Computed values

With r²SCAN, we obtain for Ni5Cu (P-6m2) (remark: metallic, and in good metals electrons carry most of the heat) a bulk over shear modulus of 2.44, a longitudinal sound speed of 5.81 km/s, a transverse sound speed of 2.99 km/s, a mean sound speed of 3.35 km/s, a Debye temperature of 453 K and a minimum lattice thermal conductivity of 1.4 W/(m K).
Calculations on MnSb2F8 (C2/m) with r2SCAN+U+rVV10 yield a quadrupole coupling size (Sb) of 406 MHz and a highest NQR line (Sb) of 121 MHz.
With r2SCAN+rVV10, we obtain for C22H28Cl6O9 (R3m) a formation energy of -0.33 eV per atom.
With HSE06, we obtain for K2Ag(CO3)2 (C2/m) a theoretical band gap of 1.86 eV.